r²SCAN gives a (11-20)-oriented trigonal Si2CGe surface (P3m1, #156) (5.2 Å thick layer) a work function Φ of 5.15 eV. optB88-vdW predicts that monoclinic ZrNbMo4S12 (Cm, #8) has a volume of 19.1 Å³ per atom. rev-vdW-DF2 gives Se-site As in hexagonal Mo2SeTe3 (P-6m2, #187) (site fraction 1/6) a unit-cell edge length a of 3.484 angstrom, a cell length c of 27.27 angstrom, an average distance from the dopant site to its 3 nearest neighbors of 2.552 angstrom and a volumetric strain based on volume per atom of -0.729 %. MACE-MPA-0 (machine-learned potential) predicts that monoclinic AlGa3N2P2 (Pm, #6) has a bulk modulus K of 85 GPa. SCAN gives a neutral B vacancy (site 1 of 2) in BN (P-6m2) (48-atom cell, B-rich) (remark: doubtful: it includes the strain energy of another functional's geometry) a defect formation energy of 10.19 eV. GGA-PBEsol predicts that monoclinic Y3GaAlN5 (Cm, #8) has a unit-cell edge length a of 10.62 angstrom, a unit-cell edge length b of 3.225 angstrom, a cell length c of 8.043 angstrom, a mass density of 5.816 g/cm^3, an avg. NN distance rNN of 2.142 angstrom and a lattice parameter β (conventional cell) of 116.0 degrees. GGA-PBEsol predicts that Ga-site Cd in wurtzite gallium phosphide (with 25% cadmium) has a unit-cell edge length a of 3.832 angstrom, a cell length c of 6.592 angstrom, an average distance from the dopant site to its 4 nearest neighbors of 2.518 angstrom and a volumetric strain based on volume per atom of 4.445 %. GGA-PBE predicts that the (10-10) surface of h-MgO (P63/mmc) (15.2 Å film) has an avg. NN distance rNN of 2.013 angstrom, a distance between the top and bottom atomic planes of the slab of 13.16 angstrom and a shortest interatomic contact of 1.977 angstrom. GGA-PBEsol predicts that a (100)-oriented orthorhombic CsCNO surface (Pnma, #62) (7.8 Å thick layer) has an avg. NN distance rNN of 1.656 angstrom, a distance between the top and bottom atomic planes of the slab of 6.764 angstrom and a shortest interatomic contact of 1.199 angstrom. LDA predicts that a (001)-oriented scheelite-type AgO4I surface (5.8 Å thick layer) (remark: doubtful: this method may have relaxed the cell to another structure than the given one) has a work function Φ of 6.77 eV. TPSS gives B-site C in orthorhombic V5B2Si (Fmmm, #69) (site fraction 1/8) (remark: doubtful: it includes the strain energy of another functional's geometry) a substitution energy of 0.25 eV. PBE+D3(BJ) gives a sheet of MoSeTe (P21/m) (1 layer) a formation energy of -0.33 eV/atom. As measured, Sc2O3 (Ia-3) has a band gap of 6.0 eV (approximate). HSE03 predicts that B-type scandium oxide has a calculated energy gap of 5.00 eV. GGA-PBE gives tetragonal Ti3Pd5 (P4/mmm, #123) a formation energy of -0.61 eV/atom. MACE-MPA-0 (machine-learned potential) gives hexagonal YMn6SnSi3Ge2 (P-6m2, #187) a volume of 14.6 Å³ per atom. PBEsol0 predicts that a sheet of MgSn2GeO4 (Pm) (2 layers) has a calculated min. direct gap of 3.228 eV. In experiments on LiNbO3 (R3c), the electron affinity is 1.5 eV. LDA predicts that the (11-20) surface of ferroelectric LiNbO3 (R3c) (7.6 Å film) has an electron affinity of 4.74 eV. PET-MAD-S 1.6 (machine-learned potential) predicts that Ag2CdSn (P21/m) has a bulk modulus K of 70 GPa. r²SCAN gives the (11-20) surface of Cd3S2Se (P-3m1) (3.9 Å film) an avg. NN distance rNN of 2.510 angstrom, a distance between the top and bottom atomic planes of the slab of 2.516 angstrom and a shortest interatomic contact of 2.482 angstrom. MEAM (force field) gives trigonal MnFe2Ni9 (P-3m1, #164) (remark: without LO-TO splitting) a maximum zone-center phonon frequency (no LO-TO splitting) of 309 cm-1. r²SCAN predicts that neutral interstitial H in trigonal CaGaGeH (P3m1, #156) (36 atoms per supercell) has a maximum host-atom displacement Δr_max of 0.138 angstrom. HSE predicts that a (100)-oriented tetragonal CdZn4Te5 surface (I-4m2, #119) (8.9 Å thick layer) has a calculated min. direct gap of 2.402 eV. r²SCAN predicts that a neutral vacant Rb site in cubic RbAgF3 (Pm-3m, #221) (35 atoms per supercell) has a D(E) averaged from about 0.4 eV below to about 0.4 eV above EF of 0.290 states/eV per atom. PBE+D3(BJ) predicts that an isolated sheet of Janus SnSSe (P3m1, #156) (3-layer stack) has a cleavage energy of 0.37 J/m². LDA predicts that a (100)-oriented tetragonal BSbO4 surface (I-4, #82) (4.8 Å thick layer) has an electron affinity of 3.25 eV. GGA-PBEsol gives a (001)-oriented orthorhombic NbPdSi surface (Pnma, #62) (14.8 Å thick layer) a D(E) averaged from about 0.2 eV below to about 0.2 eV above EF of 0.669 states/eV per atom. GGA-PBEsol gives orthorhombic Na3LiAgCl3Br2 (Imm2, #44) a speed of sound (shear waves, polycrystal) of 1.989 km s⁻¹ and a ΘD (elastic) of 236.3 K. GGA-PBEsol gives a (11-20)-oriented rhombohedral Ga2Al3AsSb4 surface (R3m, #160) (4.3 Å thick layer) a calculated energy gap of 1.31 eV. revPBE+D3(BJ) gives a (010)-oriented monoclinic Sb2STe2 surface (C2/m, #12) (4.1 Å thick layer) an electron affinity of 3.64 eV. RPBE gives SnSi7Ge8 (F-43m) a me* of 0.29 mₑ. SevenNet-l3i5 (machine-learned potential) gives Ti-site Mg in orthorhombic ScTiN2 (Pmmn, #59) (site fraction 1/8) a substitution energy of 1.72 eV. GGA-PBE predicts that hexagonal BaTaS3 (P6_3/mmc, #194) (remark: doubtful: it includes the strain energy of another functional's geometry) has a formation energy of -1.49 eV/atom.